amorphous gallium-zinc oxide (1:1 Ga:Zn), 12 O atoms (those within 4 Å of the defect) at an O vacancy (charge +2; the missing O was bonded to 1 Ga and 2 Zn; nearest metals Ga at 2.3 Å, Zn at 2.4 Å, Zn at 2.9 Å, Ga at 2.9 Å and Ga at 3.1 Å) by r2SCAN (remark: not checked against measurements; a learned potential made the glass; without the cell's charged background, about 0.2 eV higher per unit of positive charge) -> mean initial-state ΔE_B(O 1s) relative to the same atoms with no defect 0.36 eV
amorphous indium-gallium oxide (1:5 In:Ga), 14 non-hydroxyl O atoms (those within 4 Å of the defect) at interstitial H (charge -1; as a hydroxyl; nearest metals Ga at 2.4 Å, Ga at 2.5 Å, Ga at 2.5 Å, Ga at 2.7 Å and Ga at 2.8 Å) by r2SCAN (remark: not checked against measurements; a learned potential made the glass; metals trap two of the electrons, and in HSE06 such forms are almost never as stable as charge +1; without the cell's charged background, about 0.2 eV higher per unit of positive charge) -> mean initial-state ΔE_B(O 1s) relative to the same atoms with no defect -0.03 eV